| crystal | symmetry | case | method | remark | result |
|---|---|---|---|---|---|
| MgBe2SeS2 | Cc | -1.2% uniaxial strain along [001] | GGA-PBEsol | - | lowest optical phonon at the zone centre (negative if imaginary) 86.01 cm⁻¹ |
| MgHfZn2 | Fm-3m | - | GGA-PBEsol | - | lowest optical phonon at the zone centre (negative if imaginary) 144.5 cm⁻¹; electron-phonon coupling constant λ 0.187; electrons' mean free path at 300 K 15.80 nm |
| In3Al2P2As3 | Imm2, orthorhombic | +3% shear strain between [100] and [001] | MACE-MPA-0 (machine-learned potential) | - | lowest optical phonon at the zone centre (negative if imaginary) 50.33 cm⁻¹ |
| CaV2O6 | C2/m | - | GGA-PBEsol | - | lowest optical phonon at the zone centre (negative if imaginary) 85.65 cm⁻¹; mean electronic relative permittivity 3.834; long-wavelength refractive index (mean over directions) 1.958 |
| InGaAl2N4 | P-42m | at 2.5 GPa | r²SCAN | - | lowest optical phonon at the zone centre (negative if imaginary) 165.7 cm⁻¹; mean lattice thermal conductivity at 300 K 97.53 W/(m K); lattice thermal conductivity across the c axis at 300 K 106.1 W/(m K); lattice thermal conductivity along the c axis at 300 K 80.48 W/(m K); mean lattice thermal conductivity at 300 K with a single isotope of each element 99.74 W/(m K) |
| Na2ZnO2 | R-3m, rhombohedral | on the lattice of Na2NiO2 | r²SCAN | - | lowest optical phonon at the zone centre (negative if imaginary) 83.26 cm⁻¹ |
| Ta4VN5 | P-6m2 | - | GGA-PBEsol | - | lowest optical phonon at the zone centre (negative if imaginary) 87.73 cm⁻¹ |
| Mg2ZnSeTe2 | I-4m2, tetragonal | - | GGA-PBEsol | - | lowest optical phonon at the zone centre (negative if imaginary) 48.79 cm⁻¹; mean electronic relative permittivity 6.373; long-wavelength refractive index (mean over directions) 2.524 |
| TiTa3Si2 | Fmm2, orthorhombic | - | HSE | - | lowest optical phonon at the zone centre (negative if imaginary) 115.1 cm⁻¹ |
| SrNiSiN | P4/nmm | - | SevenNet-0 (machine-learned potential) | doubtful: it relaxed to a cell whose proportions differ from the given one's by over 8% | lowest optical phonon at the zone centre (negative if imaginary) 92.39 cm⁻¹ |
| SrMgZnGa2 | I-4m2, tetragonal | at 2 GPa | HSE | - | lowest optical phonon at the zone centre (negative if imaginary) 96.89 cm⁻¹ |
| In4Al2N3P3 | C222, orthorhombic | - | r²SCAN | - | lowest optical phonon at the zone centre (negative if imaginary) 75.21 cm⁻¹ |
| SnPd2Cu | Fm-3m, cubic | - | HSE | - | lowest optical phonon at the zone centre (negative if imaginary) 124.4 cm⁻¹ |
| CoNi3 | R-3m, rhombohedral | +2.4% biaxial strain in the (0001) plane | EAM (force field) | - | lowest optical phonon at the zone centre (negative if imaginary) 86.05 cm⁻¹ |
| CdSiN2 | I-42d | -1.2% biaxial strain in the (001) plane | PET-MAD-S 1.6+D3(BJ) (machine-learned potential) | - | lowest optical phonon at the zone centre (negative if imaginary) 125.0 cm⁻¹ |
| Al4Se3S3 | Cm, monoclinic | +0.5% uniaxial strain along [001] | r2SCAN+D3(BJ) | - | lowest optical phonon at the zone centre (negative if imaginary) 55.48 cm⁻¹ |
| chalcopyrite ZnSnN2 | I-42d | at 7.5 GPa | r²SCAN | - | lowest optical phonon at the zone centre (negative if imaginary) 139.5 cm⁻¹ |
| FrAgF5 | C2/m, monoclinic | -1% biaxial strain in the (010) plane | PET-MAD-S 1.6 (machine-learned potential) | - | lowest optical phonon at the zone centre (negative if imaginary) 39.07 cm⁻¹ |
| Ta2GaC | R3m, rhombohedral | - | PET-OMat-S (machine-learned potential) | - | lowest optical phonon at the zone centre (negative if imaginary) 108.5 cm⁻¹ |
| HfTiNbN3 | I4mm, tetragonal | - | r²SCAN | - | lowest optical phonon at the zone centre (negative if imaginary) 128.5 cm⁻¹ |
| LaYS2 | P4/mmm, tetragonal | - | MACE-MPA-0 (machine-learned potential) | - | lowest optical phonon at the zone centre (negative if imaginary) 84.60 cm⁻¹ |
| B2 PdIn | - | +1% biaxial strain in the (111) plane | DFT-LDA | - | lowest optical phonon at the zone centre (negative if imaginary) 139.7 cm⁻¹ |
| PbGe7 | I-42m, tetragonal | - | PET-OMat-S (machine-learned potential) | metallic, and in good metals electrons carry most of the heat; the lattice part leaves out scattering by electrons, so may be too high | lowest optical phonon at the zone centre (negative if imaginary) 53.00 cm⁻¹; mean lattice thermal conductivity at 300 K 12.36 W/(m K); lattice thermal conductivity across the c axis at 300 K 13.21 W/(m K); lattice thermal conductivity along the c axis at 300 K 10.65 W/(m K); mean lattice thermal conductivity at 300 K with a single isotope of each element 12.90 W/(m K) |
| TiMo2SiC4 | P3m1, trigonal | - | r²SCAN | - | lowest optical phonon at the zone centre (negative if imaginary) 114.5 cm⁻¹ |